Computed values

Task: estimate the harmonic transition-state theory on rev-vdW-DF2 result for bond cleavage in H2O* yielding OH* and H* on the (111) facet of Rh after preadsorption of 1.9 C5H4Et per nm² (A = 1.57 nm²) (remark: this method missed its lab check on clean surfaces' barriers).
Answer: log10 k_fwd (s⁻¹) at 200 °C 5.1, log10 k_fwd (s⁻¹) at 300 °C 6.2, log10 k_fwd (s⁻¹) at 400 °C 7.0, log10 of the backward rate constant in site⁻¹ s⁻¹ at 300 °C and unit coverages 6.6 and log10 γ (reaction probability per gas-phase collision with the surface, no blocking by the layer, 300 °C) -4.4

Q: What does r2SCAN molecular dynamics give for one impact of a neutral 25 eV H atom on bare MgO(100) (incident along the normal, on a line that passes 1.09 Å from O at the top and 1.11 Å from Mg at the top, slab at 0 K, depths below the host's highest atom, negative above it) (remark: one trajectory, not a mean)?
A: The projectile–nearest-atom separation at 34.1 fs is 3.18 angstrom.

Q: What does DD-PBE0 on HSE06 geometries give for the tungsten–lutetium complex (W_Hf–Lu_Hf) in monoclinic hafnium oxide (P21/c, No. 14) (charge -1, spin 1, about C1 symmetry, nucleus: O with 2 Hf at 2.04 to 2.10 Å and 1 W at 2.07 Å, 2.07 Å from the atom with the most spin)?
A: The a_iso(¹⁷O) is 2.31 MHz, the ¹⁷O anisotropic hfi parameter (A∥ − a)/2 is -2.84 MHz, the ¹⁷O quadrupolar coupling constant CQ is -2.91 MHz and the atomic spin population (Voronoi partitioning) is 0.082 electrons.

Q: What does GGA-PBEsol give for a substitutional thorium impurity at the Σ5 (210)[001] symmetric tilt grain boundary in face-centered cubic iridium (0.17 nm² of GB area per Th atom, stretched perpendicular to the GB plane at 0 K, in-plane lattice parameters fixed, bicrystal of 30 sites, 3.9 Å minimum width, GBs 13 Å apart, strain measured from the undoped bicrystal length, tension taken as positive)?
A: The normal stress under 21% tensile strain is 23.6 GPa.

Task: estimate the transition-state theory on r2SCAN+rVV10 result for the etch step Br2(g) → Br (on a further Br) + Br (on the site's neighbour Br and a further Br), with none of the surface's bonds parted (the first reaction of Br2 near the Ge-Ge back bond of (*Ge)3GeBr) on slab of Ge(111) whose top-layer atoms are each capped with one Br (in-plane cell area of 1.25 nm²) (remark: this method missed its lab check on barriers; a lower path may exist; another bond may react more easily).
Answer: log₁₀[r(1 Torr, 25 °C)/s⁻¹] for reaction from the gas phase (r per free site) -31.1, log₁₀[r(1 Torr, 250 °C)/s⁻¹] for reaction from the gas phase (r per free site) -16.9, log₁₀[r(1 Torr, 600 °C)/s⁻¹] for reaction from the gas phase (r per free site) -9.2, common logarithm of the rate coefficient in s⁻¹ for crossing the barrier from the adsorbed state at 25 °C -24.2 and common logarithm of the rate coefficient in s⁻¹ for crossing the barrier from the adsorbed state at 250 °C -8.7

Q: What does RPBE//rev-vdW-DF2 give for the reaction Ni(acac)2* → Ni(CH3C(O)CHC(CH2)O)(acac)* + H* on Ni/Si-terminated NiSi(111) precovered with 2.6 N(CH3)2 per nm² (1.54 nm² cell, acac: acetylacetonate) (remark: the layer rearranges into a higher form than its reference, and a lower one may exist; an adsorbed state may be short-lived; a lower path, on which other bonds change too, may exist; only an estimate, as no saddle converged; the reactant is unbound in this method, so this means little)?
A: The Ea from the adsorbed reactant is 1.75 eV.

Q: What does ωB97M-V/SMD//B3LYP-D4 give for the aqueous cleavage of the V-O bond of VO(OH)2-OVO(OH)2 (a cluster model of V2O5) by F⁻ (3 further explicit waters, etchant at 1 mol/L, a path on which the metal first binds the new group) (remark: this method missed its lab check; a structure keeps a stray imaginary mode; includes the metal's uptake of water; the metal may hold too few waters; forms with a further bridge, which can be much lower, were left out)?
A: The ΔG(separated reactants → reactant complex) at 25 °C is 1.5 kJ mol⁻¹.

Q: What does optB88-vdW//rev-vdW-DF2 give for the step Al(CH3)(ad) + H(ad) → Al(ad) + CH4(ad) on the Al termination of Ni2Al3(10-11) (remark: the same calculation in rev-vdW-DF2 missed its lab check)?
A: The activation barrier with respect to the separately adsorbed reactants is 1.93 eV.